Calculations on Ca2NiSi in P-3m1, #164 (no spin) with r2SCAN yield a formation energy of -0.4 eV/atom.

With r2SCAN, we obtain for Mn4O8Sr in C2/m, #12 a formation energy of -2.3 eV/atom.

Calculations on Nb2O3 (niobium(III) oxide) in C2/c, #15 with HSE06 yield a formation energy of -2.4 eV/atom.

With r2SCAN, we obtain for GaOSc4 in Cmcm, #63 a formation energy of -1.3 eV/atom.

With r2SCAN, we obtain for 6H-perovskite Ba3Ir2NiO9 a formation energy of -1.9 eV/atom.

Calculations on B3Ca5FO9 in Cm, #8 with PBE0 yield a formation energy of -3.1 eV/atom.

With r2SCAN, we obtain for S2Sc4Zn in Cmcm, #63 a formation energy of -1.3 eV/atom.

With r2SCAN, we obtain for Li5NbO5 in C2/m, #12 a formation energy of -2.5 eV/atom.

With r2SCAN+rVV10, we obtain for Mo2C (dimolybdenum carbide) in P-31m, #162 a formation energy of -0.1 eV/atom. In the lab, Mo2C (phase not stated) shows a formation enthalpy of -10.9 kcal/mol, or -0.158 eV/atom (298 K).

Calculations on S2Se2Sn3 in C2/m, #12 with optB86b-vdW yield a formation energy of -0.4 eV/atom.

Calculations on C2TiV3Zn2 in P3m1, #156 with r2SCAN yield a formation energy of -0.5 eV/atom.

Calculations on As2Ni7Zn in I4/mmm, #139 with r2SCAN yield a formation energy of -0.2 eV/atom.

Calculations on Pt2S3Tl in P-3m1, #164 with HSE06 yield a formation energy of -0.6 eV/atom.

With HSEsol, we obtain for AgCs2NbS4 in Fddd, #70 a formation energy of -1.2 eV/atom.

Calculations on Ag3Cs2P2Rb in R-3m, #166 with r2SCAN+rVV10 yield a formation energy of -0.4 eV/atom.

Calculations on GeTi2 in P-62m, #189 with r2SCAN yield a formation energy of -0.7 eV/atom.